{"formula": "LaSeF(101̄3) surface", "sg": "P6₃/mmc, hexagonal", "xc": "DFT-r2SCAN", "surface energy [J/m2]": 0.76}
{"formula": "Os₂ThP₂(202̄1) surface", "sg": "P3₂21, trigonal", "xc": "DFT-r2SCAN", "remark": "may be polar", "surface energy [J/m2]": 1.66}
{"formula": "Bi₂Mg₅Te₂(001) surface", "sg": "P4₂/nmc, tetragonal", "xc": "r2SCAN+rVV10", "remark": "may be polar", "surface energy [J/m2]": 1.10}
{"formula": "AlBeHgCuTe₄(100) surface", "sg": "I4̄, tetragonal", "xc": "r2SCAN+rVV10", "surface energy [J/m2]": 0.65}
{"formula": "WRe3Fe4P4", "sg": "Pmc21", "case": "(101) surface, no spin", "xc": "DFT-r2SCAN", "surface energy [J/m2]": 2.40}
{"formula": "Hf₃NaN₄(0001) surface", "sg": "P6₃/mmc, hexagonal", "xc": "DFT-r2SCAN", "surface energy [J/m2]": 0.94}
{"formula": "Ni20Sn2GeB6", "sg": "Fm-3m", "case": "(110) surface, no spin", "xc": "DFT-r2SCAN", "surface energy [J/m2]": 2.11}
{"formula": "PdPtS2", "sg": "P42/m", "case": "(121) surface", "xc": "r2SCAN+rVV10", "surface energy [J/m2]": 1.19}
{"formula": "ZrBeN₂(011̄1) surface", "sg": "P3m1, trigonal", "xc": "DFT-r2SCAN", "remark": "may be polar", "surface energy [J/m2]": 1.17}
{"formula": "InYBa₂O₅(011) surface", "sg": "Ima2, orthorhombic", "xc": "DFT-r2SCAN", "remark": "may be polar", "surface energy [J/m2]": 1.01}
{"formula": "Ca3V12O29(BO3)", "sg": "P1", "case": "(101) surface", "xc": "DFT-r2SCAN", "remark": "may be polar", "surface energy [J/m2]": 0.56}
{"formula": "MnGeN2", "sg": "Pna21", "case": "(110) surface", "xc": "DFT-r2SCAN", "remark": "may be polar", "surface energy [J/m2]": 1.72}
{"formula": "In₂Pt₂Ni₄N(112) surface", "sg": "P4/mmm, tetragonal", "case": "ISPIN = 1", "xc": "DFT-r2SCAN", "surface energy [J/m2]": 1.35}
{"formula": "AuAg₃₂Li₇F₄₀(11̄0) surface", "sg": "P1, triclinic", "xc": "DFT-r2SCAN", "surface energy [J/m2]": 0.47}
{"formula": "Sr₁₄K₂Ge₃Te₉(101̄1) surface", "sg": "R3, rhombohedral", "xc": "r2SCAN+rVV10", "remark": "may be polar", "surface energy [J/m2]": 0.56}
{"formula": "Bi₂CuSbO₁₀Te₂(010) surface", "sg": "P1̄, triclinic", "xc": "DFT-r2SCAN", "surface energy [J/m2]": 0.36}